Computed values

transition-state theory on r2SCAN+rVV10 gives the reaction O-H* + CoCp2 → O-Co(C5H5)* + CpH (CoCp2 = bis(cyclopentadienyl)cobalt) on a-Al2O3 with an OH site density of 7.2 sites/nm² (supercell area 1.11 nm², p_gas = 10 Pa) (remark: this method missed its lab check on sticking probabilities; a spin crossing wasn't calculated; its electronic state is in doubt; one patch of a glass that a learned potential made; the slab has a lower form) a log10 of the net rate per site in s⁻¹, ignoring competing reactions (150 °C) of -6.4, a log10 of the net rate per site in s⁻¹, ignoring competing reactions (250 °C) of -4.8, a log10 of the net rate per site in s⁻¹, ignoring competing reactions (350 °C) of -3.9 and a log10 of the net rate per site in s⁻¹, ignoring competing reactions (450 °C) of -3.4. transition-state theory on rev-vdW-DF2//r2SCAN+rVV10 predicts that the reaction [CHO2]* + HfCp(NMe2)3 → NMe2* + [CHO2]Hf(C5H5)(NMe2)2* (HfCp(NMe2)3 = (cyclopentadienyl)tris(dimethylamido)hafnium) at a full inhibitor layer of HCOOH (bound by HCOOH → CHO2* + ½ H2; 6.7 per nm²), less one molecule per cell, on clean (111) facet of Cu (supercell area 1.48 nm², p_gas = 10 Pa) (remark: not checked against measurements; an unconfirmed saddle; the product can fall back, so it assumes a further step that takes 1 s; with estimated vibrations) has a log10 of the net rate per site in s⁻¹, ignoring competing reactions (150 °C) of -1.1, a log10 of the net rate per site in s⁻¹, ignoring competing reactions (250 °C) of -3.9 and a log10 of the net rate per site in s⁻¹, ignoring competing reactions (350 °C) of -5.7. transition-state theory on r2SCAN+rVV10 predicts that the reaction O-H* + HfCl4 → O-HfCl3* + HCl at a full inhibitor layer of 1,2,4-triazole (bound by triazole + OH* → C2H2N3* + H2O; 3.4 per nm²), less one molecule per cell, on amorphous SiO2 with 4.1 OH per nm² (1.45 nm² cell, gas at 10 Pa) (remark: not checked against measurements; one patch of a glass that a learned potential made; the slab has a lower form; with estimated vibrations) has a log10 of the net rate per site in s⁻¹, ignoring competing reactions (150 °C) of 3.7, a log10 of the net rate per site in s⁻¹, ignoring competing reactions (250 °C) of 4.1 and a log10 of the net rate per site in s⁻¹, ignoring competing reactions (350 °C) of 4.1. transition-state theory on r2SCAN+rVV10 predicts that the reaction [CH3S]* + MoCl5 → Cl* + [CH3S]MoCl4 at a full inhibitor layer of methanethiol (bound by MeSH → CH3S* + ½ H2; 6.2 per nm²) on clean TiN(100) (supercell area 1.78 nm², p_gas = 10 Pa) (remark: not checked against measurements; from a constrained structure, not a true saddle; its electronic state is in doubt; other bonds change too; the adsorbed precursor is ionized, so this holds only at about one per cell; with estimated vibrations) has a log10 of the net rate per site in s⁻¹, ignoring competing reactions (250 °C) of 1.7, a log10 of the net rate per site in s⁻¹, ignoring competing reactions (400 °C) of 1.8 and a log10 of the net rate per site in s⁻¹, ignoring competing reactions (550 °C) of 1.2. transition-state theory on rev-vdW-DF2//r2SCAN+rVV10 predicts that the reaction O-H* + MoCl5 → O-MoCl4* + HCl at a full inhibitor layer of 3-hexyne (bound by hexyne + H* → C6H11*; 2.5 per nm²) on a-HfO2 with an OH site density of 6.7 sites/nm² (supercell area 1.19 nm², p_gas = 10 Pa) (remark: not checked against measurements; an unconfirmed saddle; one patch of a glass that a learned potential made; the adsorbed precursor is ionized, so this holds only at about one per cell; with estimated vibrations) has a log10 of the net rate per site in s⁻¹, ignoring competing reactions (250 °C) of -3.9, a log10 of the net rate per site in s⁻¹, ignoring competing reactions (400 °C) of -3.2 and a log10 of the net rate per site in s⁻¹, ignoring competing reactions (550 °C) of -2.8. transition-state theory on r2SCAN+rVV10 gives the reaction MoCl5 → MoCl4* + Cl* at a full inhibitor layer of ethanol (bound by EtOH → C2H5O* + ½ H2; 5.7 per nm²), less one molecule per cell, on clean (0001) facet of Ru (supercell area 1.57 nm², p_gas = 10 Pa) (remark: not checked against measurements; an unconfirmed saddle; the inhibitors move aside, over an unknown barrier; the product can fall back, so it assumes a further step that takes 1 s; with estimated vibrations) a log10 of the net rate per site in s⁻¹, ignoring competing reactions (250 °C) of -3.8, a log10 of the net rate per site in s⁻¹, ignoring competing reactions (400 °C) of -2.8 and a log10 of the net rate per site in s⁻¹, ignoring competing reactions (550 °C) of -2.2. transition-state theory on HSE06-D3(BJ)//r2SCAN+rVV10 gives the reaction N-H* + MoCl5 → N-MoCl4* + HCl at a full inhibitor layer of dichlorodimethylsilane (bound by SiMe2Cl2 + H* → SiC2H6Cl* + HCl; 2.6 per nm²), less one molecule per cell, on amorphous Si3N4 with 4.3 NH2 and 4.3 NH per nm² (1.16 nm² cell, gas at 10 Pa) (remark: not checked against measurements; its edge-sharing tetrahedra may be unusually reactive; one patch of a glass that a learned potential made; the slab has a lower form; with estimated vibrations) a log10 of the net rate per site in s⁻¹, ignoring competing reactions (250 °C) of 0.8, a log10 of the net rate per site in s⁻¹, ignoring competing reactions (400 °C) of 0.1 and a log10 of the net rate per site in s⁻¹, ignoring competing reactions (550 °C) of -0.2. transition-state theory on rev-vdW-DF2//r2SCAN+rVV10 gives the reaction Mo(MeCp)(CO)2(NO) → O* + C8H7MoNO2* (Mo(MeCp)(CO)2(NO) = dicarbonyl(methylcyclopentadienyl)(nitrosyl)molybdenum) at a full inhibitor layer of aniline (bound by aniline → C6H6N* + ½ H2; 2.0 per nm²), less one molecule per cell, on clean (110) facet of W (supercell area 1.48 nm², p_gas = 10 Pa) (remark: not checked against measurements; with estimated vibrations) a log10 of the net rate per site in s⁻¹, ignoring competing reactions (150 °C) of 4.2, a log10 of the net rate per site in s⁻¹, ignoring competing reactions (250 °C) of 4.2 and a log10 of the net rate per site in s⁻¹, ignoring competing reactions (350 °C) of 4.1.